Computed values

Within AM05+SOC, UWB4 (Cmmm, No. 65) ((001)-plane biaxial strain: +2%) (remark: doubtful) is found to have a maximum site-projected spin moment of 0.317 Bohr magnetons.